Simulation summary

Calculations on Hf<sub>0.5</sub>Zr<sub>0.5</sub>O<sub>2</sub> in space group Pca2₁ (No. 29) ((111) film at 0% biaxial strain, one quasi-random Hf16Zr16O64 cell, uniform polarization reversal with oxygen crossing the cation planes, through Pbcm) with r2SCAN+rVV10 (remark: this method missed its lab check; real films switch at far lower fields) yield a homogeneous-switching coercive field from the path's steepest slope, forward of 15.7 MV/cm and an E<sub>c</sub>,int from the path's maximum slope, backward direction of 15.8 MV/cm.